Simulation summary

B2GP-PLYP-D3(BJ)//ωB97X-D3(BJ) predicts that dissociative electron capture by gaseous Mo(CO)(NH3) to form the Mo(NH3)⁻ anion and neutral CO (remark: not checked against measurements; spin-contaminated) has a thermodynamic threshold energy at 0 K of 1.05 eV. r²SCAN+rVV10 predicts that MoO2Cl2 on an otherwise clean Ti(0001) surface (adsorbed as the whole molecule, 0.84 per square nanometre) (remark: partly dissociated, with a bond stretched by over 18%; the slab's magnetism is unchecked; the slab's magnetism is probably much exaggerated; some Bader basins are ill defined) has a total Bader charge summed over the adsorbate atoms, net of nuclear charge of -3.66 e. r²SCAN on HSE06 geometries predicts that Cr substituting for Si in 4H-carborundum (4H polytype, charge -2, spin 2, on the quasi-cubic site of Si, about C3v symmetry, nucleus: C with 3 Si at 1.81 to 1.83 Å and 1 Cr at 2.07 Å, 2.07 Å from the atom with the most spin, mean of 3 alike) (remark: in a test radical the isotropic part was over 25% off the all-electron value) has a ¹³C Fermi contact term a of -8.07 MHz and an axial component b of the carbon-13 hyperfine tensor (A∥ = a + 2b) of -0.76 MHz. HSE06 gives N_O in a-Ga2O3 (remark: a learned potential made the glass; not checked against measurements, and a related check on crystals missed) a standard deviation of the (+1/-1) charge transition level over sites of 0.25 eV and a σ[ε(+1/-1) − EV] over sites of 0.28 eV. rev-vdW-DF2 gives Ni(acac)2 adsorbed on Ni/Si-terminated NiSi(111) precovered with 1.3 acac per nm² (1.54 nm² cell, acac: acetylacetonate) a q_Bader(ads) of -2.65 e, an adsorption-induced work function change of -0.88 eV and a top harmonic vibrational frequency of the adsorbed species of 3069 cm⁻¹. G0W0 from r²SCAN + r²SCAN+rVV10 relaxation energies predicts that H substituting for Se in 2H-tungsten(IV) selenide (P63/mmc) (remark: not converged with the cell's size; not checked against measurements) has an ε(+/0) − Ev of 0.43 eV and an ε(0/−) − Ev of 1.04 eV. RPBE ΔSCF on r²SCAN+rVV10 geometries predicts that a C atom (bonded to H and 2 C, and to Ir of the surface; C-C 1.44 to 1.45 Å, C-surface Ir 2.34 Å) of intact adsorbed CoCp2 on pristine iridium (111) substrate (coverage = 0.98/nm2) (remark: its lab check passed, but had no case like this; partly dissociated, with a bond stretched by over 18%) has a binding energy of the C 1s photoemission line (zero at the Fermi level, calibrated using one measured line) of 284.25 eV. r2SCAN gives Sn substituting for Al in nickel monoaluminide (Pm-3m) (chemical potentials bounded by the elemental phases or spontaneous vacancy formation, competing compounds not considered) (remark: not checked against measurements) a Sn impurity formation energy in the Ni-rich limit, referenced to bulk Sn of 0.29 eV and a Sn impurity formation energy in the Al-rich limit, referenced to bulk Sn of 1.35 eV. HSE06 predicts that an interstitial H atom adjacent to C substituting for O in monoclinic hafnium(IV) oxide (P21/c) (O site with Hf coordination number 4 and average bond distance 2.20 Å, supercell moment 1 μB for charge 0, 0 μB for charge -1, metastable atomic arrangement for charge 0) (remark: one charge is never the lowest (negative U); the host also self-traps holes; such barriers missed their lab check, and real ones can be far lower) has a classical thermal barrier for hole capture from the 1D configuration-coordinate model, starting charge state -1 of 0.71 eV and an Eb (Marcus), hole capture, q = -1 of 0.56 eV. PBE0-D3(BJ) predicts that the gas-phase reaction WCl3(NH2)3 → WCl2(NH2)3 + Cl has a d_reactant(W-Cl), leaving ligand of 2.350 angstrom, a Wiberg-Mayer bond order to the leaving group (total) of 0.74, a relaxed force constant of the bond that breaks of 177 N/m, a Bader charge of the leaving ligand in the reactant of -0.57 e and an electronic dissociation energy with fragments kept at their geometries in the reactant of 400 kJ/mol. r²SCAN with spin–orbit coupling gives orthorhombic platinum monogermanide (r2SCAN cell and atomic positions, with c > a > b) a ρ₀λ product along a (constant mean free path approximation) of 18.8 ×10⁻¹⁶ Ω m², a (ρ₀λ)_b, constant mean free path of 18.4 ×10⁻¹⁶ Ω m², a ρ₀λ product along c (constant mean free path approximation) of 20.4 ×10⁻¹⁶ Ω m² and a ρ0λ from the directionally averaged conductivity in the constant-mean-free-path approximation of 19.2 ×10⁻¹⁶ Ω m². transition-state theory with Eckart tunneling on ωB97M-V//ωB97X-D3(BJ) predicts that the protonolysis reaction BCl3(g) + HN(CH3)2(g) → BCl2N(CH3)2(g) + HCl(g) (remark: this method missed its lab check on rates; overstated, as the saddle lies below the reactants) has a log10 of the reaction efficiency k/k_coll at 100 °C in the high-pressure limit of -4.3, a log10 of the reaction efficiency k/k_coll at 200 °C in the high-pressure limit of -4.5, a log10 of the reaction efficiency k/k_coll at 300 °C in the high-pressure limit of -4.6 and a log10 of the reaction efficiency k/k_coll at 400 °C in the high-pressure limit of -4.7.